Simulation summary

We ran MS2 on orthorhombic LiNbO3 (Cmcm) (remark: doubtful: it includes the strain energy of another functional's geometry) and found that its energy relative to the R3c structure is 149.6 meV/atom.

When BiScO3 (Pm-3m) is calculated with DFT (PBE), the energy relative to the R3c structure is 326.0 meV/atom.

When cubic perovskite BiFeO3 is calculated with DFT (r2SCAN) (remark: doubtful: it includes the strain energy of another functional's geometry), the energy relative to the R3c structure is 163.8 meV/atom.

We ran DFT (PBE) on LiTaO3 (P4/mbm) (remark: doubtful: it includes the strain energy of another functional's geometry) and found that its energy relative to the R3c structure is 90.06 meV/atom.

When cubic perovskite BiAlO3 (Pm-3m) is calculated with PBE+D3(BJ), the energy relative to the R3c structure is 54.95 meV/atom.

We ran RPBE on TiRuO3 (Cc) (remark: doubtful: it includes the strain energy of another functional's geometry) and found that its energy relative to the R3c structure is -2.69 meV/atom.

When ScGaO3 (P63/mmc) is calculated with DFT-LDA (remark: doubtful: it includes the strain energy of another functional's geometry), the energy relative to the R3c structure is -15.49 meV/atom.

We ran SevenNet-l3i5 (machine-learned potential) on ilmenite-type ZnSnO3 (R-3) and found that its energy relative to the R3c structure is 10.91 meV/atom.